monoclinic ZrO2 (P2_1/c, #14), Ga–vacancy defect pair (GaZr–VO), charge 0, spin 1/2, on the O site with 3 Zr at a mean 2.09 Å, about C1 symmetry, nucleus: Zr with 6 O at 2.04 to 2.26 Å, with the most spin by r2SCAN on HSE06 geometries (remark: this charge is never the stable one) → ∫(ρ↑ − ρ↓) dV over the atom's Voronoi cell 0.287 electrons
hafnium zirconium oxide (HfZrO4) (Pc, #7), Mg–Y defect pair (MgHf–YHf), polar orthorhombic phase, Hf and Zr in alternate (001) planes, charge 0, spin 1/2, about C1 symmetry, nucleus: Hf with 8 O at 2.04 to 2.63 Å, 2.63 Å from the atom with the most spin by DD-PBE0 on HSE06 geometries (remark: a lower, rearranged state exists) → ∫(ρ↑ − ρ↓) dV over the atom's Voronoi cell -0.009 electrons
diamond cubic Si (Fd-3m), Au on Si's site next to In on Si's site, charge +1, spin 1/2, about Cs symmetry, nucleus: Si with 3 Si at 2.33 to 2.37 Å and 1 Au at 2.43 Å, 4.15 Å from the atom with the most spin, mean of 2 alike by DD-PBE0 on HSE06 geometries → ∫(ρ↑ − ρ↓) dV over the atom's Voronoi cell 0.064 electrons
monoclinic HfO2, Nb–vacancy defect pair (NbHf–VO), charge -1, spin 1, on the O site with 4 Hf at a mean 2.20 Å, about C1 symmetry, nucleus: Hf with 6 O at 2.07 to 2.20 Å, 3.27 Å from the atom with the most spin by DD-PBE0 on HSE06 geometries → ∫(ρ↑ − ρ↓) dV over the atom's Voronoi cell 0.039 electrons
4H-SiC, O–Sc defect pair (OC–ScSi), 4H polytype, charge 0, spin 1/2, on the hexagonal site of C and the quasi-cubic site of Si, about C1 symmetry, nucleus: Si with 3 C at 1.86 to 1.87 Å, with the most spin by r2SCAN on HSE06 geometries → ∫(ρ↑ − ρ↓) dV over the atom's Voronoi cell 0.446 electrons
sapphire (Al2O3), Ag incorporated on the Al sublattice (AgAl), charge -1, spin 1/2, about C1 symmetry, nucleus: Ag with 6 O at 2.02 to 2.31 Å, part of the defect and with the most spin by PBEsol on HSE06 geometries → ∫(ρ↑ − ρ↓) dV over the atom's Voronoi cell 0.460 electrons
zinc-blende SiGe (F-43m, #216), B–F defect pair (B_Si–F_i), an ordered alloy, charge -1, spin 1/2, about C3v symmetry, nucleus: Ge with 1 F at 2.20 Å and 3 Si at 2.36 Å, with the most spin by r2SCAN on HSE06 geometries (remark: this charge is never the stable one; probably depends on the cell's size) → ∫(ρ↑ − ρ↓) dV over the atom's Voronoi cell 0.278 electrons
C (Fd-3m), Be on C's site next to Be on C's site, charge +1, spin 1/2, about Cs symmetry, nucleus: C with 3 C at 1.51 to 1.52 Å and 1 Be at 1.80 Å, with the most spin by r2SCAN on HSE06 geometries → ∫(ρ↑ − ρ↓) dV over the atom's Voronoi cell 0.269 electrons
rutile SnO2 (P42/mnm), F on O's site next to Zn on Sn's site, charge 0, spin 1/2, about Cs symmetry, nucleus: F with 2 Sn at 2.11 to 2.12 Å, part of the defect, 3.33 Å from the atom with the most spin by r2SCAN on HSE06 geometries → ∫(ρ↑ − ρ↓) dV over the atom's Voronoi cell -0.001 electrons
diamond-cubic Ge (Fd-3m), interstitial Mn, at the measured lattice, charge +1, spin 2, about C3v symmetry, nucleus: Ge with 4 Ge at 2.43 to 2.44 Å, 5.02 Å from the atom with the most spin, mean of 3 alike by r2SCAN on HSE06 geometries → ∫(ρ↑ − ρ↓) dV over the atom's Voronoi cell 0.015 electrons
aluminum nitride (AlN), Ti–Zr defect pair (TiAl–ZrAl), charge 0, spin 1, about Cs symmetry, nucleus: Ti with 4 N at 1.99 to 2.10 Å, part of the defect and with the most spin by DD-PBE0 on HSE06 geometries (remark: the ground state is unsure) → ∫(ρ↑ − ρ↓) dV over the atom's Voronoi cell 1.091 electrons
hexagonal La2O3 (P-3m1), Zr on La's site next to a vacancy of O, charge 0, spin 1/2, on the O site with 4 La at a mean 2.39 Å, about Cs symmetry, nucleus: La with 7 O at 2.37 to 2.77 Å, 5.04 Å from the atom with the most spin by PBEsol on HSE06 geometries (remark: this charge is never the stable one) → ∫(ρ↑ − ρ↓) dV over the atom's Voronoi cell 0.040 electrons